First-principles data

Crystal, System, Functional, Remark, Result
β-Si3N4(0001) with 6.0 NH2 and 6.0 NH per nm², "N atom (in a molecule with no bond to the surface; bonded to N and C) of intact adsorbed benzotriazole, coverage 0.67 per nm²", r2SCAN ΔSCF on r2SCAN+rVV10 geometries, not checked against measurements, initial-state part of the N 1s shift (relative to N bonded to N and C in gaseous benzotriazole) -0.71 eV
hydroxylated α-quartz SiO2(0001) (9.7 geminal silanols/nm²), "ordered monolayer of the aminosilane C15H36N2Si (O-H* + R-SiMe2(NMe2) → O-SiMe2R* + HNMe2, R = 11-aminoundecyl), surface density 1.95 molecules per nm², 2 in each cell", rev-vdW-DF2, -, number of gauche bonds in the tails 0 per cell; mean number of bonds to the surface 1 per molecule; mean bond length from the molecule's Si to the surface's O 1.71 Å
"(La, Al) co-substituted perovskite BaTiO3 (1 La on Ba sites and 1 Al on Ti sites per 8 formula units)", "single SQS cell, stress σ = 0, SG R3m, pseudocubic setting with a ≤ b ≤ c", PBEsol on r2SCAN+rVV10 geometries, not checked against measurements, mean Born effective charge of Ti along a 6.43 e; mean Born effective charge of Ti along b 6.43 e; mean Born effective charge of Ti along c 6.43 e; mean Born effective charge of Al along a 4.04 e; mean Born effective charge of Al along b 4.04 e; mean Born effective charge of Al along c 4.04 e
cubic Y2O3, "defect pair of Y-site Ca and Y-site Ca (Ca_Y–Ca_Y), charge -1, spin 1/2, on the Y site with 6 O at a mean 2.28 Å and the Y site with 6 O at a mean 2.28 Å, about C1 symmetry, nucleus: Ca with 6 O at 2.30 to 2.49 Å, part of the defect, 2.49 Å from the atom with the most spin", PBEsol on HSE06 geometries, this charge is never the stable one, quadrupole coupling eQVzz/h of ⁴³Ca -3.65 MHz; net spin on the atom (in its Voronoi cell) -0.003 electrons